First-principles data

Compound & Space group & Case & Method & WF [eV] \\
\hline
zirconium tantalum arsenide (ZrTaAs) & I4/mmm & (001) surface & DFT (r2SCAN) & 2.9 \\
scandium cobalt carbide (ScCoC$_2$) & P4/nmm & (211) surface, no spin & DFT (r2SCAN) & 3.8 \\
strontium palladium arsenide (Sr$_3$Pd$_4$As$_4$) & Pmmm & (102) surface & DFT (r2SCAN) & 3.6 \\
nickel iron oxide (Ni$_2$FeO$_4$) & Fd-3m & (310) surface & DFT (r2SCAN) & 5.7 \\